Simulation summary

Task: estimate the HISS result for W substituting for V (site 2 of 4) in HfTa3V4C8 [Pm] (1 in 8).
Answer: electronic DOS in a window of about ±0.4 eV centered on the Fermi energy 0.291 states/eV per atom

Task: estimate the AM05 result for a neutral missing Ga atom (site 2 of 5) in orthorhombic AlGa5P5Sb [Pmm2] (simulation box of 24 atoms) (remark: doubtful).
Answer: total magnetization of the cell 0.183 Bohr magnetons and largest single-site spin moment (m_max) 0.040 Bohr magnetons

Q: What does HSE06+D3(BJ) give for a Bi-for-Se substitution (site 3 of 3) in monoclinic zirconium triselenide (ZrSe3) [P21/m] (doped with 16.7% bismuth)?
A: The computed HOMO-LUMO gap is 0.000 eV.

Q: What does GFN1-xTB (tight binding) give for monoclinic Pb3Se4Sn [C2/m]?
A: The incompressibility is 31 GPa.

Task: estimate the PBEsol+SOC result for a two-dimensional structure of triclinic AuCoF6 [P-1] (1L).
Answer: electron affinity χ 7.42 eV

Q: What does PBEsol give for the (110) surface plane of monoclinic Ca2O8Ti3 [C2/m] (15.7 Å slab)?
A: The γ_surf is 0.89 J/m2.

Q: What does OFR2 give for a Ga-for-Si substitution (5-fold site) in tetragonal Ir4La2Si3V [P-4m2] (substituted fraction x = 1/9)?
A: The electronic DOS in a window of about ±0.4 eV centered on the Fermi energy is 0.661 states/eV per atom, the spin polarization P close to the Fermi level is -4.86 %, the total magnetization of the cell is 2.556 Bohr magnetons and the largest single-site spin moment (m_max) is 0.666 Bohr magnetons.

Q: What does PBEsol give for tetragonal Cr3HfN7Ti3 [I4mm] (remark: not the ground state)?
A: The formation energy from the elements is -1.29 eV atom⁻¹.

Task: estimate the PBEsol result for the (110) surface plane of tetragonal Co4Ir3Pt [P4mm] (5.6 Å slab).
Answer: electronic DOS in a window of about ±0.2 eV centered on the Fermi energy 1.669 states/eV per atom, spin polarization P close to the Fermi level -12.69 % and largest single-site spin moment (m_max) 1.845 Bohr magnetons

Task: estimate the PBEsol result for the (11-20) surface plane of hexagonal CuGeSr [P-6m2] (12.5 Å slab) (remark: doubtful).
Answer: electronic DOS in a window of about ±0.2 eV centered on the Fermi energy 0.532 states/eV per atom

Q: What does rVV10 give for a S-for-I substitution in monoclinic IInTe [C2/m] (substituted fraction x = 1/12)?
A: The computed largest gap near E_F is 0.742 eV and the computed HOMO-LUMO gap is 0.000 eV.

Task: estimate the HSE06 result for triclinic B4Co3Rh5Zn4 [P1] (remark: doubtful: it includes the strain energy of another functional's geometry).
Answer: mixing energy relative to Rh2ZnB and Co2ZnB in the Cmcm structure 29.98 meV per atom

Q: What does HSE06 give for the (100) surface plane of tetragonal AgGaMg2Se4 [I-42m] (11.9 Å slab)?
A: The electron affinity χ is 4.59 eV.

Q: What does HSE06 give for the (11-20) surface plane of hexagonal GeNi3Si [P-6m2] (11.4 Å slab) (remark: doubtful: it includes the strain energy of another functional's geometry)?
A: The γ_surf is 1.69 J/m2.

Q: What does HSE06 give for a neutral Bi vacancy (10-fold site) in YRh2Bi2 [Pmmn] (30-atom cell, from the pure elements) (remark: doubtful: it includes the strain energy of another functional's geometry)?
A: The formation energy is 1.38 eV.

Q: What does r2SCAN give for tetragonal Al5Cu4Rh [P4/m]?
A: The formation energy from the elements is -0.43 eV atom⁻¹.